SiO2 on 4H-SiC(11-20), Si atom (bonded to 1 O at 1.83 Å and 3 C at 1.85 to 1.86 Å; 1.9 Å from the defect's centre; 2.3 Å into the 4H-SiC from the interface) at a C vacancy (charge +1; spin moment 1 μB; 2.2 Å into the 4H-SiC from the interface) in a stack
functional: HSE06 ΔSCF
remark: atoms' shifts narrowly missed their lab check; one small model of the interface; the mean of any spin-split line; atoms move off their sites; the frozen core made Si's shifts 12% too large in test molecules
Si 2p binding energy shift with respect to the average in the interior of defect-free 4H-SiC: 1.54 eV

4H-carborundum, defect pair of Be replacing Si and F replacing C, 4H polytype, charge -1, on the C site with 4 Si at 1.89 Å and the Si site with 4 C at 1.89 to 1.90 Å, atom: Si with 1 F at 1.67 Å and 3 C at 1.83 to 1.86 Å, 1.7 Å from the defect
functional: HSE06 ΔSCF on r2SCAN geometries
remark: such values missed their lab check; the frozen core may make Si's shifts 10 to 20% too large
silicon 2p core-electron binding energy minus its value at the same site in the defect-free lattice: 0.65 eV
ΔEB(Si 2p) relative to the perfect-crystal Si site average: 0.63 eV